Calculated properties

Crystal; Symmetry; Theory; Magnetic moment per atom [μB/atom]
trigonal PbAg2Cs3F9; P-3m1, no. 164; DFT (r2SCAN); 0.00
orthorhombic FeMn4Ge; Cmmm, no. 65; DFT (r2SCAN); 0.00
double perovskite NiSr2TeO6; C2/m, no. 12; r²SCAN+U; 0.00
monoclinic Pd3CoAg3O8; C2/m, no. 12; r²SCAN+U; 0.08
tetragonal HfMgY2; P4/mmm, no. 123; DFT (r2SCAN); 0.00
monoclinic TcICl3; Cc, no. 9; r²SCAN+rVV10; 0.00
tetragonal Zn2Co5GeB2; P4/mbm, no. 127; DFT (r2SCAN); 0.00
monoclinic Cu4Gd4Rb2S9; C2/m, no. 12; DFT (r2SCAN); 0.00
monoclinic Ga3V7; C2/m, no. 12; DFT (r2SCAN); 0.00
In2VF4; I4/mmm; r²SCAN+U; 0.00
Sc2In3PuTe6; C2/m; r²SCAN+rVV10; 0.00
triclinic Mn8O21; P-1, no. 2; r²SCAN+U; 0.00
triclinic C10H24Cl4CuN4S2; P-1, no. 2; r²SCAN+rVV10; 0.00
C14H14F2N2NiO10S2; P-1; r²SCAN+rVV10; 0.04
VNi6Pt2; C2/m; DFT (r2SCAN); 0.38
monoclinic copper molybdate; P21/c, no. 14; DFT (r2SCAN); 0.00
cubic Ru2Zr; Fd-3m, no. 227; DFT (r2SCAN); 0.00
cubic BiFe6Sc12; Im-3, no. 204; DFT (r2SCAN); 0.37
monoclinic RuLi4O5; C2/c, no. 15; DFT (r2SCAN); 0.00
Chevrel phase Mo6YbSe8; -; DFT (r2SCAN); 0.03
monoclinic V3OF11; Pc, no. 7; r²SCAN+U+rVV10; 0.00
monoclinic VB2O4; C2/c, no. 15; r²SCAN+U; 0.00
monoclinic Fe2La2P2N; C2/m, no. 12; DFT (r2SCAN); 0.00
trigonal CuEuTeO6; P-31c, no. 163; DFT (r2SCAN); 0.00